Task: estimate the SCAN+rVV10 result for CsNaCdSe2 (I-4m2, No. 119).
Answer: formation energy per atom -1.13 eV atom⁻¹

Q: What does WC give for Pt3Pd3Ge2Si (Amm2, No. 38) (remark: doubtful: it includes the strain energy of another functional's geometry)?
A: The formation energy per atom is -0.56 eV atom⁻¹.

Q: What does DFT (LDA) give for MoRh6Ga (P4/mmm, No. 123) (remark: doubtful: it includes the strain energy of another functional's geometry)?
A: The formation energy per atom is -0.31 eV atom⁻¹.

Q: What does DFT (LDA) give for In4Ni4Bi3Sb (P-43m, No. 215) (remark: doubtful: it includes the strain energy of another functional's geometry)?
A: The formation energy per atom is -0.09 eV atom⁻¹.

Q: What does hybrid DFT (HSE06) give for Co4Ga3Ge (P4/mmm) (remark: doubtful)?
A: The formation energy per atom is -0.11 eV atom⁻¹.

Q: What does DFT-PBEsol give for In2SiO5 (Cmcm, No. 63)?
A: The formation energy per atom is -1.94 eV atom⁻¹.

Q: What does RPA@r²SCAN give for NbRuCu (I4mm)?
A: The formation energy per atom is -0.11 eV atom⁻¹.

Q: What does DFT-PBEsol give for MgSnPAs (R3m)?
A: The formation energy per atom is -0.25 eV atom⁻¹.

Q: What does DFT (r2SCAN) give for Mn3Pt (P63/mmc) (remark: doubtful: a missing or small moment may come from starting with too little spin, or none)?
A: The formation energy per atom is 0.14 eV atom⁻¹.

Q: What does r²SCAN+rVV10 give for Na2AgCl3 (Immm, No. 71)?
A: The formation energy per atom is -1.65 eV atom⁻¹.

Q: What does RPA@r²SCAN give for TaNi2Cu (P4/mmm, No. 123)?
A: The formation energy per atom is -0.10 eV atom⁻¹.

Task: estimate the DFT (LDA) result for Ta2V4C3 (P3m1, No. 156) (remark: doubtful: it includes the strain energy of another functional's geometry).
Answer: formation energy per atom -0.53 eV atom⁻¹

Task: estimate the vdW-DF2 result for Sc3Rh2Ag (P4/mmm) (remark: doubtful: it includes the strain energy of another functional's geometry).
Answer: formation energy per atom -0.81 eV atom⁻¹

Q: What does r²SCAN+D3(BJ)-ATM give for CaHgO2 (P63/mmc, No. 194)?
A: The formation energy per atom is -1.95 eV atom⁻¹.

Task: estimate the PET-OMat-S (machine-learned potential) result for Mo2Ni (I4/mcm).
Answer: formation energy per atom 0.07 eV atom⁻¹

Task: estimate the MS2 result for Ti6Si2P (P-62m) (remark: doubtful: it includes the strain energy of another functional's geometry).
Answer: formation energy per atom -0.83 eV atom⁻¹